Simulation summary

With GGA-PBEsol, we obtain for Ni3PtSi8 (No. 221) a density of states within about 0.4 eV of the Fermi level of 0.286 states/eV per atom, a highest zone-centre vibration of the computed cell of 433.9 cm⁻¹ and an energy of mixing from NiSi2 and PtSi2 in the Fm-3m structure of 18.55 meV/atom.
Calculations on W2V2S5Se3 (P3m1) with r2SCAN+rVV10 yield a density of states within about 0.4 eV of the Fermi level of 0.165 states/eV per atom, a spin polarisation near the Fermi level of -44.32 % and a largest spin moment on one atom of 1.023 μB.
With HSE, we obtain for Ag substituting for Ga in Ti2GaN (P63/mmc) (1 in 8) a density of states within about 0.4 eV of the Fermi level of 0.324 states/eV per atom.
Calculations on Mn2Pt3Ni5 (P4/mmm) with WC yield a density of states within about 0.4 eV of the Fermi level of 1.290 states/eV per atom, a spin polarisation near the Fermi level of -10.87 % and a largest spin moment on one atom of 3.393 μB.
Calculations on Y4ZnSe3 (No. 139) with r²SCAN yield a density of states within about 0.4 eV of the Fermi level of 0.441 states/eV per atom.
Calculations on HfZrTiNi (No. 139) with optB88-vdW yield a density of states within about 0.4 eV of the Fermi level of 1.076 states/eV per atom.
With GGA-PBEsol, we obtain for Ta substituting for V in ZnV2O4 (I41/amd) (1 in 8) (remark: not the ground state) a density of states within about 0.4 eV of the Fermi level of 0.574 states/eV per atom, a spin polarisation near the Fermi level of 55.89 %, a net spin moment of the cell of 14.19 μB and a largest spin moment on one atom of 1.597 μB.
With SOGGA, we obtain for a neutral iridium antisite on the cobalt site (next to 4 Fe and 8 Ir) in FeIr4Co3 (No. 139) (32-atom supercell) a density of states within about 0.4 eV of the Fermi level of 1.351 states/eV per atom, a spin polarisation near the Fermi level of -4.40 %, a net spin moment of the cell of 19.45 μB and a largest spin moment on one atom of 2.387 μB.